Computed values

Calculations on monoclinic Ta5Mo2 (space group C2/m, monoclinic) with DFT-HSE06 yield a minimum optical phonon frequency ω_min at the Γ point (imaginary modes negative) of 90.54 1/cm.

With rVV10, we obtain for C18H8N4O2 (space group C2/m) (at 4 GPa) a minimum optical phonon frequency ω_min at the Γ point (imaginary modes negative) of 66.17 1/cm.

Calculations on orthorhombic AuS2I (space group C2221, orthorhombic) with PET-OMat-S+D3(BJ) (machine-learned potential) yield a minimum optical phonon frequency ω_min at the Γ point (imaginary modes negative) of 37.72 1/cm.

Calculations on tetragonal HfAu4 (space group I4/m, tetragonal) with DFT-HSE06 yield a minimum optical phonon frequency ω_min at the Γ point (imaginary modes negative) of 75.75 1/cm.

With PET-MAD-S 1.6+D3(BJ) (machine-learned potential), we obtain for triclinic C48H20Cl4 (space group P-1, triclinic) (at p = 4 GPa) a minimum optical phonon frequency ω_min at the Γ point (imaginary modes negative) of 52.91 1/cm.

With DFT-PBEsol, we obtain for orthorhombic ordered K0.5Na0.5TaO3 (space group Amm2, orthorhombic) (+1.5% equibiaxial strain in (001)) a minimum optical phonon frequency ω_min at the Γ point (imaginary modes negative) of -124.1 1/cm, an average high-frequency dielectric constant of 5.463 and a long-wavelength index of refraction (isotropic average) of 2.337.

Calculations on monoclinic Ni2Ti3Cu3Al2 (space group Pm, monoclinic) with MACE-MPA-0 (machine-learned potential) yield a minimum optical phonon frequency ω_min at the Γ point (imaginary modes negative) of 99.81 1/cm.

Calculations on trigonal Sr3Cu2Zn2Sb4 (space group P-3m1, trigonal) with MACE-MPA-0 (machine-learned potential) yield a minimum optical phonon frequency ω_min at the Γ point (imaginary modes negative) of 29.37 1/cm.